Calculated properties

According to binary-encounter-Bethe (BEB) theory on G0W0 levels//ωB97X-D3(BJ), gaseous In(AsH3) (name: (arsine)indium) (remark: not checked against measurements) has a total electron-impact ionization cross section at 8 eV of 1.52 Å², a total electron-impact ionization cross section at 10 eV of 2.46 Å², a total electron-impact ionization cross section at 12 eV of 3.45 Å², a total electron-impact ionization cross section at 15 eV of 5.11 Å², a total electron-impact ionization cross section at 20 eV of 7.42 Å² and a total electron-impact ionization cross section at 30 eV of 10.0 Å².